monolayer GeSe in the SnS structure (at +2% strain along the zigzag axis with the other axis held, uniform polarization reversal at fixed lattice) was studied in DFT (r2SCAN) (remark: not checked against measurements), where its E_barrier (polarization switching) equals 477.10 meV per 4-atom cell.

Within HSE06 on r2SCAN+rVV10 geometries, monolayer SnTe in the SnS structure (at +2% strain along the armchair axis with the other axis held, uniform polarization reversal at fixed lattice) (remark: not checked against measurements; not at this method's own saddle) is found to have an E_barrier (polarization switching) of 31.81 meV per 4-atom cell.

monolayer GeS in the SnS structure (at +4% strain along the armchair axis with the other axis held, uniform polarization reversal at fixed lattice) was studied in DFT (PBEsol) (remark: not checked against measurements), where its E_barrier (polarization switching) equals 166.43 meV per 4-atom cell.

2D SnS (monolayer, SnS prototype) (at +2% strain along the armchair axis with the other axis held, uniform polarization reversal at fixed lattice) was studied in DFT (r2SCAN) (remark: not checked against measurements), where its E_barrier (polarization switching) equals 208.98 meV per 4-atom cell.

Within DFT (PBEsol), monolayer SnSe in the SnS structure (at +2% strain along the armchair axis with the other axis held, uniform polarization reversal at fixed lattice) (remark: not checked against measurements) is found to have an E_barrier (polarization switching) of 3.50 meV per 4-atom cell.